Computed values

otherwise clean Si(001)-2×1, with its top layer of Ge, reaction CH(CH3)2* → H* + C3H6(g) (β-hydride elimination; the group's β H atom goes to a surface Ge atom that is two bonds from its site) at the two atoms of one dimer (Ge-CH(CH3)2 and Ge-H), 2.36 nm² cell
functional: r2SCAN+rVV10
remark: a state with two lone dangling bonds may have a lower, spin-polarized form
μ_after − μ_before for the surface in this step (per cell, outward component, without any gaseous product): -0.17 e Å

4H-SiC(0001̄) with all other surface sites terminated by H, reaction H(g) + CH3* → CH4(g) (abstraction by a radical) at a surface C atom, a neighbouring C bears H, 0.98 nm² cell
functional: r2SCAN+rVV10
change in outward dipole moment per cell from the initial surface to the transition state: -0.16 e Å
μ_after − μ_before for the surface in this step (per cell, outward component, without any gaseous product): -0.02 e Å

chlorine-terminated germanium (111) with one Ge-Cl bond per top-layer atom, etch step (*Ge)3GeCl + H2O(g) → (*Ge)2GeCl(OH) + *GeH (H2O breaking the Ge-Ge back bond), 1.25 nm² cell
functional: r2SCAN+rVV10
change in outward dipole moment per cell from the initial surface to the transition state: 0.09 e Å
Hirshfeld charge on the reacting O atom at the transition state: -0.21 e
Hirshfeld charge on the reacting H atom at the transition state: -0.01 e
outward supercell dipole with surface-bound products minus that of the starting surface: 0.11 e Å

otherwise saturated H/Si(001)-(2×1) surface, reaction Al(CH3)3(g) → Al(CH3)2* + CH3* (dissociative adsorption) at the two atoms of one dimer (bare Si and bare Si), 2.36 nm² cell
functional: r2SCAN+rVV10
change in the cell's outward dipole (with the products adsorbed, from the surface before the step): 0.32 e Å

α-cristobalite SiO2(101) with 4.9 F per nm², etch step (*O)2SiF2 + HCl(g) → (*O)SiClF2 + *OH (HCl breaking the Si-O back bond; once the site has reacted with 1 HF), 1.63 nm² cell
functional: r2SCAN+rVV10
outward supercell dipole with surface-bound products minus that of the starting surface: 0.09 e Å

β-Si₃N₄(0001) with 6.0 × 10¹⁴ OH/cm² and 6.0 × 10¹⁴ NH/cm², etch step (*N)SiF3 + HF(g) + HF(g) → *NH + HF(g) + SiF4(g) (HF breaking the last Si-N back bond, with a second HF as the proton's relay; once the site has reacted with 2 HF), 1.50 nm² cell
functional: r2SCAN+rVV10
remark: the product has a lower form; the surface is metastable, as it has a lower form
outward dipole difference per cell, μ_final − μ_initial, between the surfaces after and before the step, with any gaseous product desorbed: 0.25 e Å

clean GaN(101̄0) surface, etch step PF3(g) → F (on 1 Ga) + PF2 (on 1 Ga and 1 N) (PF3 breaking its P-F bond), 0.99 nm² cell
functional: r2SCAN+rVV10
remark: the saddle covers only a later part of the step
change in outward dipole moment per cell from the initial surface to the transition state: -0.16 e Å